DFT results

[r²SCAN+rVV10] Ca2MgSbAs (space group Cmc21): high-frequency edge of the phonon DOS = 303 cm-1, highest zone-centre LO frequency = 303 cm-1, centroid of the phonon DOS = 161 cm-1, first-moment Debye temperature = 308 K, largest phonon band gap = 0 cm-1, zero-point vibrational energy = 29.9 meV/atom